Computed values

formula; case; functional; remark; result
amorphous HfO₂ with 6.7 OH per 100 Å² of surface; "HfCl4 adsorbed on a full inhibitor layer of butanethiol (bound by BuSH + OH* → C4H9S* + H2O; 3.3 per nm²), less one molecule per cell,, 1.19 nm² surface unit cell, gas-phase pressure of 10 Pa"; transition-state theory on HSE06-D3(BJ)//r2SCAN+rVV10; "not checked against measurements; one patch of a glass that a learned potential made; with estimated vibrations"; log10 θ_eq of the intact molecule at 250 °C, neglecting reactions 0.0
bare Cu(111) surface; "HfCl4 adsorbed on a full inhibitor layer of ethanol (bound by EtOH → C2H5O* + ½ H2; 4.7 per nm²), less one molecule per cell,, 1.48 nm² surface unit cell, gas-phase pressure of 10 Pa"; transition-state theory on optB88-vdW//r2SCAN+rVV10; "not checked against measurements; includes a rearrangement of the surface; the inhibitors move aside, over an unknown barrier; with estimated vibrations"; log10 θ_eq of the intact molecule at 250 °C, neglecting reactions 0.0
amorphous SiO₂ with 4.1 OH per 100 Å² of surface; "MoCl5 adsorbed on a full inhibitor layer of butyl(dimethylamino)dimethylsilane (bound by SiMe2(nBu)(NMe2) + H* → SiC6H15* + C2H7N; 2.1 per nm²), less one molecule per cell,, 1.45 nm² surface unit cell, gas-phase pressure of 10 Pa"; transition-state theory on rev-vdW-DF2//r2SCAN+rVV10; "not checked against measurements; one patch of a glass that a learned potential made; the slab has a lower form; with estimated vibrations"; log10 θ_eq of the intact molecule at 400 °C, neglecting reactions -8.9
amorphous Si3N4 with 4.3 NH2 and 4.3 NH per nm²; Si2Cl6 adsorbed, 1.16 nm² cell, gas at 10 Pa; transition-state theory on HSE06-D3(BJ)//r2SCAN+rVV10; "not checked against measurements; includes a surface proton's move; one patch of a glass that a learned potential made; the slab has a lower form"; log10 θ_eq of the intact molecule at 250 °C, neglecting reactions -1.2
Cu₂O(100) slab with 5.6 bridge-bonded OH per nm² (native Cu oxide model); "tricarbonyl(trimethylenemethane)ruthenium adsorbed on a full inhibitor layer of butanethiol (bound by BuSH + OH* → C4H9S* + H2O; 5.6 per nm²), less one molecule per cell,, 1.43 nm² surface unit cell, gas-phase pressure of 10 Pa"; transition-state theory on HSE06-D3(BJ)//r2SCAN+rVV10; "not checked against measurements; with estimated vibrations"; log10 θ_eq of the intact molecule at 250 °C, neglecting reactions -9.3
bare Ru(0001) surface; "(cyclopentadienyl)tris(dimethylamido)hafnium adsorbed on a full inhibitor layer of N,N-dimethylaniline (bound by PhNMe2 → C8H10N* + ½ H2; 1.9 per nm²), less one molecule per cell,, 1.57 nm² surface unit cell, gas-phase pressure of 10 Pa"; transition-state theory on optB88-vdW//r2SCAN+rVV10; "not checked against measurements; with estimated vibrations"; log10 θ_eq of the intact molecule at 250 °C, neglecting reactions -2.4
Si(100)-(2×1):H with one H per dimer atom; 3-hexyne adsorbed, 1.18 nm² surface unit cell, gas-phase pressure of 10 Pa; transition-state theory on ωB97M-V//r2SCAN+rVV10; not checked against measurements; log10 θ_eq of the intact molecule at 250 °C, neglecting reactions -8.6
amorphous Al2O3 with 7.2 OH per nm²; "Mo(CO)6 adsorbed on a full inhibitor layer of CF3COOH (bound by CF3COOH + OH* → C2O2F3* + H2O; 3.6 per nm²), less one molecule per cell,, 1.11 nm² cell, gas at 10 Pa"; transition-state theory on r2SCAN+rVV10; "not checked against measurements; one patch of a glass that a learned potential made; the slab has a lower form; with estimated vibrations"; log10 θ_eq of the intact molecule at 250 °C, neglecting reactions -2.9
hydroxylated monoclinic ZrO₂ (1̄11) surface with a bridging OH density of 4.5 nm⁻²; "bis(ethylcyclopentadienyl)ruthenium adsorbed on a full inhibitor layer of aniline (bound by aniline + OH* → C6H6N* + H2O; 2.3 per nm²), less one molecule per cell,, 1.33 nm² surface unit cell, gas-phase pressure of 10 Pa"; transition-state theory on r2SCAN+rVV10; "not checked against measurements; with estimated vibrations"; log10 θ_eq of the intact molecule at 250 °C, neglecting reactions -3.7
bare Mo(110); "MoO2Br2 adsorbed on a full inhibitor layer of acetic acid (bound by AcOH → C2H3O* + O* + ½ H2; 3.9 per nm²), 1.54 nm² cell, gas at 10 Pa"; transition-state theory on r2SCAN+rVV10; "not checked against measurements; with estimated vibrations"; log10 θ_eq of the intact molecule at 400 °C, neglecting reactions 0.0
TiN(100) (clean surface); "HfCl4 adsorbed on a full inhibitor layer of 3-hexyne (bound by hexyne → C6H9* + ½ H2; 2.8 per nm²), less one molecule per cell,, 1.78 nm² surface unit cell, gas-phase pressure of 10 Pa"; transition-state theory on optB88-vdW//r2SCAN+rVV10; "not checked against measurements; its electronic state is in doubt; with estimated vibrations"; log10 θ_eq of the intact molecule at 250 °C, neglecting reactions 0.0
amorphous Ta₂O₅ with 4.7 OH per 100 Å² of surface; "MoCl5 adsorbed on a full inhibitor layer of acetylacetone (enol) (bound by Hacac + OH* → C5H7O2* + H2O; 3.1 per nm²), 1.27 nm² surface unit cell, gas-phase pressure of 10 Pa"; transition-state theory on HSE06-D3(BJ)//r2SCAN+rVV10; "not checked against measurements; one patch of a glass that a learned potential made; the slab has a lower form; with estimated vibrations"; log10 θ_eq of the intact molecule at 400 °C, neglecting reactions -5.7
bare W(110) surface; "ZrCl4 adsorbed on a full inhibitor layer of (dimethylamino)trimethylsilane (bound by SiMe3(NMe2) → SiC5H14N* + ½ H2; 2.0 per nm²), 1.48 nm² surface unit cell, gas-phase pressure of 10 Pa"; transition-state theory on rev-vdW-DF2//r2SCAN+rVV10; "not checked against measurements; the inhibitors move aside, over an unknown barrier; with estimated vibrations"; log10 θ_eq of the intact molecule at 250 °C, neglecting reactions -0.5
amorphous TiO2 with 4.1 OH per nm²; "HfCl4 adsorbed on a full inhibitor layer of bis(dimethylamino)dimethylsilane (bound by SiMe2(NMe2)2 + H* → SiC4H12N* + C2H7N; 2.0 per nm²), less one molecule per cell,, 1.46 nm² cell, gas at 10 Pa"; transition-state theory on optB88-vdW//r2SCAN+rVV10; "not checked against measurements; one patch of a glass that a learned potential made; with estimated vibrations"; log10 θ_eq of the intact molecule at 250 °C, neglecting reactions 0.0
bare Pt(111) surface; bis(cyclopentadienyl)ruthenium adsorbed, 1.07 nm² surface unit cell, gas-phase pressure of 10 Pa; transition-state theory on optB88-vdW//r2SCAN+rVV10; "not checked against measurements; crowded by its periodic images; its electronic state is in doubt; the adsorbed molecule has a nearly broken bond"; log10 θ_eq of the intact molecule at 250 °C, neglecting reactions 0.0
amorphous Si2N2O with 1.7 NH2, 3.4 OH and 3.4 NH per nm²; PH3 adsorbed, 1.18 nm² cell, gas at 10 Pa; transition-state theory on ωB97M-V//r2SCAN+rVV10; "not checked against measurements; one patch of a glass that a learned potential made; the slab has a lower form"; log10 θ_eq of the intact molecule at 250 °C, neglecting reactions -7.4